formula; system; method; remark; smallest bonded Ru–Ru distance [Å]; longest Ru–Ru bond [Å]; r(Ru_surf–Mo_ads) [Å]
clean (0001) surface of ruthenium; "surface Ru atom (bonded to 9 Ru, and to Mo of the adsorbate; 0.1 Å above the adsorbate-free surface's top heavy atom) beside the adsorbed product of the step MoF6 → MoF5* + F*, θ = 0.99 nm⁻²"; r2SCAN+rVV10; the product may have lower forms; 2.64; 2.78; 2.22